Calculated properties

At the DFT-HSE06 level, Mn on the Al site (Mn_Al) in ordered Sc0.125Al0.875N (Cm, monoclinic) (an ordered alloy, on the 2a site with 4 N neighbours at a mean 1.91 Å) shows a dNN(Mn–N) at q = +2 of 1.76 Å, a Mn dopant offset from the lattice site at q = +2 of 0.02 Å, a dNN(Mn–N) at q = +1 of 1.85 Å, a Mn dopant offset from the lattice site at q = +1 of 0.07 Å, a dNN(Mn–N) at q = 0 of 1.96 Å and a Mn dopant offset from the lattice site at q = 0 of 0.06 Å.
According to LAK with a full core hole on r2SCAN geometries, an O atom (neighbours Zn at 2.02 Å (which has 4 O), In at 2.12 Å (5 O), In at 2.16 Å (5 O), Zn at 2.26 Å (4 O); 1.61 Å from the defect) at an O vacancy (charge +2; the missing O was bonded to 2 In and 2 Zn; nearest metals Zn at 2.1 Å, Zn at 2.2 Å, In at 2.3 Å, In at 2.8 Å and In at 3.3 Å) in amorphous ternary oxide containing indium and zinc in a mole ratio of 1 to 1 (remark: such values missed their lab check; a learned potential made the glass) has an oxygen K-edge absorption threshold shift ΔE relative to the same atom in the absence of the defect of 0.05 eV and a shift of the intensity-weighted mean energy of the O K-edge absorption vs. the same atom with the defect absent of -0.34 eV.
At the harmonic transition-state theory on optB88-vdW//rev-vdW-DF2 level, the elementary step SiH2I2* → SiH2I* + I* on tetragonal MoSi2(112) (Si termination) with C6H6 pre-adsorbed at 1.8 per nm² (1.65 nm² cell) (remark: the same calculation in rev-vdW-DF2 missed its lab check on clean surfaces' barriers; an adsorbed state may be short-lived) shows a base-10 logarithm of the per-site reverse rate constant in s⁻¹ at 300 °C and unit coverages of 0.1.
According to rev-vdW-DF2, the band of the C-H stretch of CH bonded to two C and Hf (5 modes per cell) at the reacting site before the step O-Hf(C5H5)(NMe2)(OH)* + H2O → O-Hf(C5H5)(OH)2* + HNMe2 (earlier: HfCp(NMe2)3 binds at O-H and loses NMe2 as HNMe2, then H2O replaces the grafted group's NMe2 with OH, releasing HNMe2) on low-cristobalite SiO2(101) (single-silanol coverage: 4.9 nm⁻²) (1.6 nm² cell) has a d_avg of the bonds involved in the stretching mode of 1.090 Å.
At the r2SCAN on HSE06 geometries level, the F–Mg complex (F_O–Mg_Al) in alpha-Al2O3 (R-3c, rhombohedral) (charge +1, spin 1/2, about C1 symmetry, nucleus: O with 4 Al at 1.86 to 2.01 Å, 2.62 Å from the atom with the most spin) (remark: HSE06, which gave the structure, may spread the hole too far; in a test radical the isotropic part was over 25% off the all-electron value) shows a ¹⁷O A_iso of -3.21 MHz and an electron–nuclear dipolar coupling constant T for ¹⁷O (A∥ = A_iso + 2T) of -6.94 MHz.
According to DFT-r2SCAN, Al on La's site next to a vacancy of O in hexagonal La2O3 (P-3m1) (charge 0, on the O site with 4 La at 2.37 to 2.45 Å) has a Bader atomic charge at a single O site (distance to defect centre: 2.2 Å) of -1.51 e, a mean Bader charge on 2 O atoms at 2.6 Å from the defect centre of -1.53 e, a Bader atomic charge at a single La site (distance to defect centre: 2.8 Å) of 2.00 e, a mean Bader charge on 2 La atoms at 3.1 Å from the defect centre of 2.02 e, a mean Bader charge on 4 O atoms at 3.3 Å from the defect centre of -1.40 e and a Bader atomic charge at a single O site (distance to defect centre: 3.8 Å) of -1.44 e.
At the r2SCAN+rVV10 level, an N atom (in C8H23HfN4; bonded to 2 C and Hf; N-C 1.45 to 1.46 Å, N-Hf 2.07 Å; one of 2 alike) of reacted Hf(NMe2)4 (split into C8H23HfN4 (on C) and H (on C)) on symmetrically dimerized bare diamond(100)(2×1) surface (coverage 0.99 per nm²) (remark: other products may be lower) shows a height relative to the topmost heavy atom of the surface before adsorption of 2.6 Å.
At the DFT-HSE06 level, Tc on the Ge site (Tc_Ge) in argutite (GeO2) (net spin 3 μB at charge 0 and 2 μB at charge -1) shows a generalised configuration coordinate offset ΔQ between the 0 and -1 charge states of 0.81 amu^½ Å and a ΔR_max between charge states 0 and -1 of 0.04 Å.